Compound & System & Functional & Remark & Initial-state contribution to the O 1s binding energy shift from the average over O atoms in the defect-free film [eV] & Change in the atom's initial-state O 1s binding energy on introducing the defect [eV] \\
\hline
a-InGaZnO4 cooled at a rate of 3 × 10¹² K/s & O atom (bonded to 1 In and 4 Zn; 2.69 Å from the defect) at an O vacancy (charge +2; the missing O was bonded to 1 In, 1 Ga and 1 Zn; nearest metals Ga at 2.2 Å, In at 2.3 Å, Zn at 2.3 Å, Zn at 2.7 Å and Zn at 3.2 Å) & r2SCAN & not checked against measurements; a learned potential made the glass; without the cell's charged background, about 0.2 eV higher per unit of positive charge; with the core hole its sign may differ & 0.21 & -0.02 \\